Simulation summary

RPBE predicts that the (001) face of layered perovskite distrontium ruthenate (slab: large) has an adsorption energy of H2O by RPBE of -0.58 eV.